First-principles data

According to r2SCAN+rVV10, Ce2HfO6 in P-3m1, #164 (remark: doubtful) has a CBM effective mass of 4.34 m_0.

According to r2SCAN meta-GGA, MgHgBe2Te4 in R3m, #160 (remark: doubtful) has a CBM effective mass of 0.15 m_0.

According to DFT (PBEsol), CuAgSbO3 in Pc has a CBM effective mass of 1.73 m_0.

According to DFT-LDA, C6H2B2Cl2O4 in P-1, #2 (at p = 4 GPa) has a CBM effective mass of 1.28 m_0.